DFT results

r2SCAN+rVV10 gives a C atom (in C10H10Hf; bonded to H and 2 C, and to 2 W of the surface; one of 2 alike) of reacted HfCp2Me2 (split into C10H10Hf (on W) and 2 × CH3 (on W)) on clean (110) surface of tungsten (adsorbed at an areal density of 0.88/nm²) (remark: other products may be lower) a bond length C-H of 1.16 Å, a shortest bond length C-C of 1.47 Å, a longest bond length C-C of 1.49 Å, a shortest bond length C-W (to the surface) of 2.32 Å, a longest bond length C-W (to the surface) of 2.40 Å and a height above the adsorbate-free surface's top heavy atom of 2.0 Å.

DD-r2SCAN gives Nb at the Si position in 4H-SiC (at the k site of Si, total magnetic moment 1 μ_B for q = 0 and 2 μ_B for q = -1) a mass-weighted displacement ΔQ between the charge states (0/-1) of 1.29 amu^½ Å and a largest displacement of an atom between the charge states (0/-1) of 0.12 Å.

r2SCAN on PBEsol geometries gives randomly located niobium vacancy defects (V_Nb) in hexagonal NbSi2 (No. 180) (5.8 defects per 100 lattice sites, i.e. 17% of the Nb sublattice) a rough share of the projected density of states at the Fermi level (on Nb) of 76 % and a rough share of the projected density of states at the Fermi level (on Si) of 24 %.

ωB97M-V//r2SCAN+rVV10 predicts that the reaction C-H* + RuO4 → C-(RuO4·H)* at a full inhibitor layer of butyltrihydroxysilane (bound by Si(nBu)(OH)3 → SiC4H11O3* + H*; 2.8 per nm²) on SiOCH model surface of methylated a-SiO2 (2.8 Si-CH3/nm², 1.4 OH/nm²) (lateral cell area: 1.45 nm²) (remark: not checked against measurements; an unconfirmed saddle; one patch of a glass that a learned potential made; the slab may have a lower form) has a transition-state energy (relative to the separated reactants) of 0.99 eV, an activation barrier (from the adsorbed state) of 1.49 eV and a shift of the transition-state energy by the inhibitor (inhibited less uninhibited surface, each at its best site) of 0.20 eV.

optB88-vdW//rev-vdW-DF2 predicts that Cp(ads) → cyclo[CCHCHCHCH](ads) + H(ads) on the Ru(0001) surface (remark: not checked against measurements) has a reaction energy (each species adsorbed separately) of 0.40 eV.

B3LYP-D4/C-PCM gives the fifth transition state in the aqueous cleavage of the Si-N bond of Si(NH2)2(OH)-NHSiH3 (a cluster model of silicon nitride) by HF2⁻ with NH4⁺ (3 further explicit waters, etchant at 1 mol/L, its parts already together, associative path; at this point: H transfer) a Si-N distance (bond to the leaving group) of 1.964 Å and a magnitude of the imaginary frequency of 840 cm-1.

hybrid DFT (HSE06) gives an O vacancy with added 2 H near the interface of amorphous HfO2 on amorphous InGa3Zn2O8 (0.1 Å into the amorphous HfO2 from interface 2) (remark: one site in one model; not checked against measurements) a binding energy (positive if bound) relative to 2 free H atoms (charge 0 before and after) of 3.97 eV.

DFT (r2SCAN) predicts that an O atom (neighbours Ga at 1.87 Å (which has 4 O), Ga at 1.91 Å (4 O), Ga at 1.98 Å (4 O); H at 2.28 Å; 2.28 Å from the defect) at interstitial H (charge 0; as H on metal; nearest metals Ga at 2.1 Å, Ga at 2.5 Å, In at 2.5 Å, Ga at 2.6 Å and Ga at 3.1 Å) in amorphous In-Ga mixed oxide with a molar In-to-Ga ratio of 1:2 (remark: a learned potential made the glass; this form is never the stable one in HSE06) has an isotropic ¹⁷O hyperfine coupling of -33.9 MHz, a principal ¹⁷O hyperfine value (smallest in size) of -21.1 MHz, a principal ¹⁷O hyperfine value (middle in size) of -21.5 MHz and a principal ¹⁷O hyperfine value (largest in size) of -59.2 MHz.

ωB97M-V//ωB97X-D3(BJ) gives gaseous Zr(OMe)4(OH2) (name: aquatetramethoxozirconium) (remark: not checked against measurements; the ion is at best metastable) an adiabatic electron affinity (the anion is in loosely held pieces) of -0.37 eV and an anion vertical detachment energy (the anion is in loosely held pieces) of 1.44 eV.

PBEsol on r2SCAN geometries predicts that the halfway point of 1/6[11-2] slip on the (111) plane in random fcc Au0.917Pt0.083 (neglecting segregation) (remark: not checked against measurements) has a generalized stacking fault energy of 108 mJ/m².

hybrid DFT (HSE06) predicts that interstitial C next to interstitial C in C (Fd-3m) (charge +1, spin 1/2, about C2h symmetry, nucleus: C with 4 C at 1.52 to 1.65 Å, 2.44 Å from the atom with the most spin, mean of 2 alike) has an isotropic ¹³C hyperfine coupling a of 9.23 MHz, an axial ¹³C hyperfine coupling b (A∥ = a + 2b) of 1.82 MHz, a net spin on the atom (in its Voronoi cell) of 0.010 electrons, a net s spin on the atom (in its PAW sphere) of 0.001 electrons and a net p spin on the atom (in its PAW sphere) of 0.004 electrons.

r2SCAN+rVV10 predicts that polar Pca2₁ ZrO2 with cation-site fractions of 6.25% Y and 6.25% Nb (unstressed, one Zr28Y2Nb2O64 special quasi-random structure, single-domain, long axis labelled 1, positive 3 along the polarization relative to the fluorite parent phase) (remark: not checked against measurements) has an elastic constant C44 of 85 GPa, an elastic constant C55 of 85 GPa and an elastic constant C66 of 122 GPa.